With transition-state theory on r2SCAN+rVV10, we obtain for the reaction O-H* + Hf(NMe2)4 → O-Hf(NMe2)3* + HNMe2 (Hf(NMe2)4 = tetrakis(dimethylamido)hafnium) at a full inhibitor layer of butanoic acid (bound by nPrCOOH + OH* → C4H7O2* + H2O; 3.4 per nm²), less one molecule per cell, on amorphous SiO2 with 4.1×10¹⁴ OH/cm² (in-plane cell area 1.45 nm², pressure of the gas 10 Pa) (remark: not checked against measurements; from a constrained structure, not a true saddle; one patch of a glass that a learned potential made; the slab has a lower form; the true top may be higher; with estimated vibrations) a lg(A/s⁻¹) for the forward reaction of the adsorbed reactant, T = 250 °C of 13.1 and a lg(k/s⁻¹) for the reaction starting from the adsorbed state, 250 °C of 10.8.

With transition-state theory on r2SCAN+rVV10, we obtain for the reaction Hf(NMe2)4 → Hf(NMe2)3* + NMe2* (Hf(NMe2)4 = tetrakis(dimethylamido)hafnium) at a full inhibitor layer of butylamine (bound by BuNH2 → C4H10N* + ½ H2; 2.5 per nm²) on pristine Ru(0001) (in-plane cell area 1.57 nm², pressure of the gas 10 Pa) (remark: not checked against measurements; from a constrained structure, not a true saddle; the inhibitors move aside, over an unknown barrier; with estimated vibrations) a lg(A/s⁻¹) for the forward reaction of the adsorbed reactant, T = 250 °C of 8.6 and a lg(k/s⁻¹) for the reaction starting from the adsorbed state, 250 °C of -13.4.